First-principles data

GeO₈Si₃ (#81) was studied in r²SCAN, where its E_form equals -2.69 eV/atom.

Within r²SCAN, Li₇MgN₃ (#166) is found to have an E_form of -0.52 eV/atom.

La8Ru3I4 (R-3m) was studied in r2SCAN+rVV10, where its E_form equals -0.90 eV/atom.

Bi₂I₂Pt (#87) was studied in r2SCAN+rVV10, where its E_form equals -0.13 eV/atom.

lanthanum orthotellurate (#225) was studied in GGA-PBE, where its E_form equals -2.29 eV/atom.

post-perovskite calcium iridate was studied in r²SCAN, where its E_form equals -1.90 eV/atom.

Cu₃K₈O₈ (#12) was studied in r²SCAN, where its E_form equals -1.12 eV/atom.

Within r²SCAN, BaCaPb (#194) is found to have an E_form of -0.69 eV/atom.

Within GGA-PBE, SbTiV (#164) is found to have an E_form of -0.19 eV/atom.

Within r²SCAN, Lu₁₃Pd₆ (#204) is found to have an E_form of -0.50 eV/atom.

NiPdSnY (#216) was studied in r²SCAN, where its E_form equals -0.63 eV/atom.

ZrNiB4 (P-62m) was studied in GGA-PBE, where its E_form equals -0.44 eV/atom.

Within GGA-PBE, Na3Mn2SbO6 (C2/m) is found to have an E_form of -1.52 eV/atom.

Within r²SCAN, Ba₂H₅Rh (#129) is found to have an E_form of -0.64 eV/atom.

GeNa₂Zn (#194) was studied in r²SCAN, where its E_form equals -0.20 eV/atom.

Bi2TaO5F (Pc) was studied in r²SCAN, where its E_form equals -2.27 eV/atom.

Within HSE, GeBPO6 (P1) is found to have an E_form of -2.12 eV/atom.

Within r2SCAN+U, Mn₃O₆Y₂ (#12) is found to have an E_form of -2.79 eV/atom.

Within HSE, CrF2 (P21/c) is found to have an E_form of -2.80 eV/atom. In experiments on it, the formation enthalpy is -778 kJ/mol (298 K).

BiGeF5 (P21) was studied in GGA-PBE, where its E_form equals -2.27 eV/atom.

B₄Ir₉La₂Pb₃ (#191) was studied in r²SCAN, where its E_form equals -0.45 eV/atom.

AlCu₂Hf₄ (#65) was studied in r²SCAN, where its E_form equals -0.18 eV/atom.

Br₂Co₅S₄ (#6) was studied in r2SCAN+rVV10, where its E_form equals -0.44 eV/atom.

AuBBaO₃ (#12) was studied in r²SCAN, where its E_form equals -2.20 eV/atom.